First-principles data

When a 2D sheet of tungsten ditelluride (WTe2) is calculated with r2SCAN meta-GGA, the ionization energy is 4.86 eV. When a sheet of MgZnCl4 is calculated with DFT (PBE), the ionization energy is 7.82 eV. We ran DFT (PBEsol) on a 2D sheet of ZrTi2SnS8 and found that its ionization energy is 6.15 eV. When a 2D sheet of cobalt chloride (CoCl2) is calculated with r2SCAN meta-GGA, the ionization energy is 6.94 eV. When a sheet of Ge4SSeTe2 (+3.2% biaxial strain in its plane) is calculated with vdW-DF-cx, the ionization energy is 4.73 eV. When a 2D sheet of antimony telluride (Sb2Te3) is calculated with RPBE, the ionization energy is 4.95 eV. When a 2D sheet of tin diselenide (SnSe2) is calculated with PBEsol+D3(BJ), the ionization energy is 6.09 eV. When a sheet of SnGeSe2 is calculated with PBEsol+SOC (remark: doubtful), the ionization energy is 4.52 eV. When a 2D sheet of ordered Sn0.5Ge0.5S0.5Se0.5 is calculated with LAK (remark: doubtful), the ionization energy is 4.67 eV. We ran DFT (PBE) on a sheet of GeSnSe4 and found that its ionization energy is 5.81 eV. We ran DFT (PBEsol) on a 2D sheet of W2MoS4Se2 (remark: doubtful) and found that its ionization energy is 5.87 eV. We ran DFT (PBE) on a sheet of MoSSe (+2% uniaxial strain in its plane, at right angles to a shortest lattice vector, other dimensions held) (remark: doubtful) and found that its ionization energy is 5.89 eV. When a 2D sheet of SnSSe is calculated with PBEsol+D3(BJ) (remark: doubtful), the ionization energy is 6.41 eV. When a sheet of NaGaI4 (on the lattice of NaAlI4) is calculated with RPBE, the ionization energy is 6.09 eV. We ran DFT-LDA on a sheet of SnO and found that its ionization energy is 5.70 eV. We ran optB88-vdW on a sheet of CuGaBr4 and found that its ionization energy is 5.54 eV.